DFT results

ZrSiO4, Fe migration by the interstitial mechanism, zircon-type, charge 0, unpaired electrons: 2
functional: RPA+ on r2SCAN's orbitals
remark: this method missed its lab check
diffusion barrier along [0 0 1]: 0.40 eV

bixbyite yttria, vanadium interstitial migration, +2 charge state, unpaired electrons: 3
functional: HSE06
3D migration barrier: 2.33 eV

AlAs (aluminum arsenide), hydrogen interstitial migration, +1 charge state
functional: CCSD(T) embedded in RPA+
3D migration barrier: 0.59 eV

bulk 2H-molybdenum disulphide, platinum interstitial migration, neutral
functional: HSE06
remark: r2SCAN's barrier changed by -0.10 eV from the smaller supercell to the larger, so it may not be converged in the cell's size
2D migration barrier in the (0 0 1) plane: 1.06 eV